DFT results

Co2AlSn2 (P-3m1); DFT (r2SCAN); electronic DOS in a window of about ±0.2 eV centered on the Fermi energy: 0.333 states/eV per atom
ordered Ba₀.₅Sr₀.₅Zn (R3m, No. 160); DFT (r2SCAN); computed E_gap: 0.0 eV
PbCd₄Te₅ (R3m, No. 160); DFT-PBEsol; electron effective mass m*: 0.14 mₑ
C₄H₉PO₄Se (Pc, No. 7); rVV10; V/N: 11 Å^3/atom
mercury dichloride (HgCl₂) (Fm3̄m, No. 225); rVV10; electronic DOS in a window of about ±0.2 eV centered on the Fermi energy: 0.191 states/eV per atom; ⟨vF⟩: 1.841 10⁵ m/s
CaGa2S4 (I422); MACE-MPA-0 (machine-learned potential); G_Hill: 20.46 GPa; Hill Young's modulus EH: 52.50 GPa; C11: 50.21 GPa; C12: 36.93 GPa; C13: 18.43 GPa; C33: 127.6 GPa
ZrIr₂Au (P4/mmm, No. 123), -1% uniaxial strain along [001]; PET-OMAD-S (machine-learned potential); ΔE vs. the undeformed cell: 1.311 meV atom⁻¹; applied uniaxial stress (σ > 0 for tension): -2.661 GPa
K₄WO₅ (I4, No. 79), +1% biaxial strain in the (110) plane; hybrid DFT (HSE06); cell length c: 5.633 Å; crystal density: 3.826 g/cm3; average distance from each atom to its closest neighbor: 2.159 Å; shortest bond length from W to its first coordination sphere: 1.793 Å; maximum distance from W to its first-shell neighbors: 1.905 Å; (110) out-of-plane strain: -1.108 %
Eu₃ScPt₄ (P4/mmm, No. 123); PET-OMat-S (machine-learned potential); E_form: -1.0 eV atom⁻¹
Tl₂LiAlH₆ (Fm3̄m, No. 225); DFT-PBEsol; E_form: 0.0 eV atom⁻¹
CsBH₂F₂ (P4̄m2, No. 115), Pmm2 order with 67% unlike pairs; optB88-vdW (remark: doubtful: it includes the strain energy of another functional's geometry); relative energy E_rel (reference: Imm2 ordering): 5.950 meV atom⁻¹
CaBeSbH (P3m1); hybrid DFT (HSE06); V/N: 17 Å^3/atom